Simulation summary

Na3Li3Lu4O9 [R3m, no. 160] by HSE06 hybrid DFT → net magnetic moment 0.00 μB/atom
Mg2Rh2B [Immm, no. 71] by r2SCAN meta-GGA → energy above competing phases -39 meV/atom
Cu2BeGeTe4 [I-4, no. 82] by r2SCAN's bands fitted to HSE06's (with spin-orbit coupling) → band gap of the bands used, in HSE06 with spin-orbit coupling 0.70 eV
LiAl2VN4 [Cmmm, no. 65] by r2SCAN meta-GGA → density 4.15 g/cm³, cohesive energy 5.20 eV/atom
(221)-oriented L12 Pd3Sn surface [Pm-3m, no. 221] by r2SCAN meta-GGA → work function 4.55 eV
CrRhF6 [P312, no. 149] by r2SCAN+U → shear modulus 52 GPa, Young's modulus 133 GPa
NaBa4Ge2ON5 [P-1, no. 2] by Meep, on r2SCAN with the gap of HSE06 → wire-grid extinction ratio at 193 nm 41.6 dB, wire-grid transmittance at 193 nm 29 %
La2AlI2 [P-3m1, no. 164] by r2SCAN meta-GGA → calculated band gap 0.00 eV
Cd2ZnGaSi2As5Se [P1] by HSEsol → calculated least direct gap 1.79 eV, density 5.21 g/cm³
YSbO4 [P-1, no. 2] by r2SCAN meta-GGA → shear modulus 68 GPa, Young's modulus 178 GPa
O3-NaFeO2 by r2SCAN+U → formation energy -1.80 eV/atom; vs expt.: formation enthalpy = -698 kJ/mol (trigonal, 298 K)
Al2GeSe [P-4m2, no. 115] by r2SCAN+rVV10 → bulk modulus 64 GPa
InGaTeSe [R3m, no. 160] by r2SCAN meta-GGA → bulk modulus 19 GPa
AgCdIn2 [P4/mmm, no. 123] by r2SCAN meta-GGA → formation energy 0.04 eV/atom
InGa3S4 [P3m1, no. 156] by r2SCAN+rVV10 → bulk modulus 35 GPa
Mg2Fe3GeSi2N8 [P1, no. 1] by r2SCAN meta-GGA → formation energy -0.69 eV/atom
BiInS2 [R-3m, no. 166] by optB86b-vdW → volume 25.9 Å³/atom
Na2Sn2O3 [I2_13, no. 199] by TASK → calculated excess of the least direct gap over the band gap in TASK 0.11 eV
MgGa2GeN4 [I-4] by r2SCAN meta-GGA → volume 11.5 Å³/atom
DyMgNi4 [F-43m, no. 216] by r2SCAN meta-GGA (remark: 4f moments left out; the magnetic order is undecided) → net magnetic moment 0.04 μB/atom
HfCu3 [Pmmn] by r2SCAN, Reuss's bound at 300 K → Reuss bulk modulus at 300 K by r2SCAN 146.5 GPa
Cs2NaNi3RhTe6 [R-3m, no. 166], temperature: 300, bands: hse06, carriers: holes, doping: 19 by strained cells' stresses (r2SCAN+rVV10) → longitudinal modulus, as AMSET was given it 60 GPa
Ti2NbTe6 [P-31m, no. 162] by r2SCAN+D4 → density 6.37 g/cm³, energy above competing phases 22 meV/atom, states at Fermi level 0.58 per eV per atom
Li4C4Sb [P21/m] by GGA-PBEsol → volume 12.8 Å³/atom